Computed values

According to HSE12s, a neutral Ca vacancy in Ca2Rh3Zn (R-3m) (24-atom cell) has a density of states within about 0.4 eV of the Fermi level of 0.464 states/eV per atom.
At the SCAN+rVV10 level, the (100) surface of K2PdS2 (Immm) (9.0 Å film) shows a work function of 2.75 eV.
At the HISS level, a thin (010)-oriented layer of AgCo2NiF8 (film thickness ~10 Å, plane indexed on the ordered lattice, Br replacing the outermost F atoms) shows a net magnetic moment of 0.65 μB per atom.
At the r2SCAN+D3(BJ)-ATM level, the (110) surface of Li2CaGe (Fm-3m) (9.3 Å film) shows a calculated band gap of 0.00 eV.
At the SevenNet-l3i5 (machine-learned potential) level, neutral hydrogen in an interstitial position (H_i) in Sr2Zn4GeSi3 (No. 115) (30-atom supercell, elemental reference states) shows a formation energy of 0.41 eV.
According to LDA, a (100)-oriented SrMnSb2 surface (No. 129) (8.7 Å thin film) (remark: not the ground state; doubtful: it includes the strain energy of another functional's geometry) has a surface energy of 0.55 J/m².
At the HSE06 level, CuIn (No. 87) shows a density of states within about 0.2 eV of the Fermi level of 0.302 states/eV per atom.
According to PET-OMAD-S+D3(BJ) (machine-learned potential), a sheet of ZrSe5 (Cmcm) (1 layer) has a cleavage energy of 0.56 J/m².
At the HSE06 level, Sr2PdNiAs4 (No. 6) (remark: doubtful: the average over energy may be far from the value at the Fermi level itself, and can even change the other way) shows a density of states within about 0.4 eV of the Fermi level of 0.300 states/eV per atom.
According to r2SCAN+D3(BJ), neutral antisite silver on the scandium sublattice (AgSc) (8-fold site) in Sc4PdAg3 (No. 123) (32-atom supercell, elemental reference states) has a formation energy of 0.79 eV.
According to optPBE-vdW, Ni substituting for Rh in C15 LaRh2 (Fd-3m) (1 in 16) (remark: doubtful: it includes the strain energy of another functional's geometry) has a substitution energy of 0.32 eV.
At the r2SCAN+D3(BJ)+SOC level, a neutral vacant molybdenum site (VMo) in NbW6Mo (No. 123) (32-atom host supercell) shows a density of states within about 0.4 eV of the Fermi level of 0.448 states/eV per atom.
According to MS-B86bl, neutral antisite hafnium on the titanium sublattice (HfTi) (site 1 of 3) in HfTi3Pd2 (No. 99) (24-atom supercell, elemental reference states) (remark: doubtful: it includes the strain energy of another functional's geometry) has a formation energy of 0.04 eV.
At the PET-OMat-S (machine-learned potential) level, a neutral vacant niobium site (VNb) (site 2 of 7) in Ta3Nb13 (No. 38) (32-atom host supercell, Ta-rich regime) shows a formation energy of 2.64 eV.
At the r2SCAN+D3(BJ) level, an isolated sheet of In2Ga2S3Se (No. 8) (2L) shows a cleavage energy of 0.27 J/m².
At the mBEEF level, a substitutional germanium impurity at the vanadium site (Ge_V) in B2 VRu (doped with 6.25% germanium) (remark: doubtful: the cells may be in different spin or electronic states, so their differences needn't come from the stated change) shows a density of states within about 0.4 eV of the Fermi level of 0.848 states/eV per atom.
At the optB86b-vdW level, SnGe14Si (No. 156) shows a calculated gap between filled and empty levels of 0.000 eV.
According to r2SCAN, neutral antisite silver on the aluminum sublattice (AgAl) (site 3 of 6) in NiAgCu2Al6 (No. 8) (30-atom supercell, elemental reference states) has a formation energy of 0.23 eV.
According to HSE06, NdP5 (No. 11) (remark: doubtful: the result may owe much to the strain of another method's geometry) has a density of states within about 0.4 eV of the Fermi level of 0.075 states/eV per atom.
At the r2SCAN+D3(BJ) level, a substitutional antimony impurity at the selenium site (SbSe) (site 2 of 4) in InGa3Se4 (No. 25) (on 1 of 16 sublattice sites) shows a lattice constant a of 3.845 Å, a lattice constant b of 16.30 Å, a lattice constant c of 6.649 Å, a mean distance from the doped site to its 3 nearest neighbours of 2.673 Å and a change in volume per atom of 0.605 %.
At the vdW-DF2 level, a (11-20)-oriented MnPdS2 surface (No. 166) (7.8 Å thin film) (remark: doubtful: it includes the strain energy of another functional's geometry) shows a surface energy of 0.54 J/m².
At the SevenNet-l3i5 (machine-learned potential) level, a neutral vacant zinc site (VZn) (site 1 of 3) in CdHgZn3Te5 (No. 1) (30-atom supercell, elemental reference states) shows a formation energy of 1.37 eV.
According to r2SCAN+rVV10, Cd substituting for Zn in BeZnSi2P4 (I-4) (1 in 5) (remark: doubtful: it includes the strain energy of another functional's geometry) has a substitution energy of 0.84 eV.
At the LDA level, P substituting for Ge in Mg8SiGe3 (Pm-3m) (1 in 6) (remark: doubtful: it includes the strain energy of another functional's geometry) shows a substitution energy of -0.33 eV.
According to r2SCAN, Bi substituting for Zn (site 1 of 2) in Cd2Hg3Zn3S8 (P-4) (1 in 6) has a lattice constant a of 5.787 Å, a lattice constant c of 11.58 Å, a mean distance from the doped site to its 4 nearest neighbours of 2.703 Å and a change in volume per atom of 4.400 %.
At the HSE06+D3(BJ) level, As substituting for Se in BSeS (P-1) (1 in 12) shows a calculated widest gap near the Fermi level of 1.162 eV, a calculated gap between filled and empty levels of 1.095 eV, a net spin moment of the cell of 1 μB and a largest spin moment on one atom of 0.214 μB.
At the r2SCAN level, a (0001)-oriented Mg3Hf3Zr surface (No. 176) (9.9 Å thin film) shows a density of states within about 0.2 eV of the Fermi level of 0.943 states/eV per atom.
At the PBEsol level, neutral antisite silicon on the germanium sublattice (SiGe) (site 5 of 7) in Ge7SiC4 (No. 156) (36-atom supercell, elemental reference states) shows a formation energy of -0.57 eV.
At the HSE12s level, a (001)-oriented Ba2AgO4 surface (No. 139) (19.3 Å thin film) shows a density of states within about 0.2 eV of the Fermi level of 0.060 states/eV per atom.
According to r2SCAN, Rh2Pt4In5Sn3 (No. 6) (remark: doubtful: the k-mesh, or the interpolation on it, may be too coarse) has a lattice constant a of 7.189 Å and a lattice constant b of 4.209 Å.
According to HSE06, a substitutional nitrogen impurity at the germanium site (NGe) (site 1 of 2) in Ge3Si5 (No. 121) (on 1 of 12 sublattice sites) (remark: doubtful: it includes the strain energy of another functional's geometry) has a substitution energy of 1.94 eV.
According to HISS, RbZnP (No. 194) has a calculated smallest direct gap of 1.728 eV.